First-principles data

## β-Si3N4(0001) with 6.0 NH2 and 6.0 NH per nm², band of the antisymmetric N-H stretch of weakly hydrogen-bonded NH2 bonded to Si (2 modes per cell) at the reacting site after the step N-MoF5* + N2H4 → N-MoF4(NHNH2)* + HF (earlier: MoF6 binds at N-H and loses F as HF; one surface proton had also moved), 1.5 nm² cell
r2SCAN+rVV10 results
remark: such values missed their lab check in r2SCAN+rVV10; the product may have lower forms; rough for a hydrogen-bonded group
ν_anh (Morse estimate): 3443 cm^-1

## NH₂-terminated α-cristobalite SiO₂(101) (4.9 NH₂/nm²), band of the symmetric N-H stretch of weakly hydrogen-bonded NH2 bonded to Si (one mode per cell) at the reacting site before the step N-H* + SiMe3(NMe2) → N-SiMe3* + HNMe2, 1.6 nm² supercell
r2SCAN+rVV10 results
remark: such values missed their lab check in r2SCAN+rVV10; one of several forms of this termination; rough for a hydrogen-bonded group
ν_anh (Morse estimate): 3297 cm^-1